First-principles data

* PdCl2, neutral v_Pd in a sheet, 36-atom supercell: r²SCAN EA 6.3 eV
* In4GaAs5 in R3m, (11-20) surface, 6.4 Å film: HSE EA 4.3 eV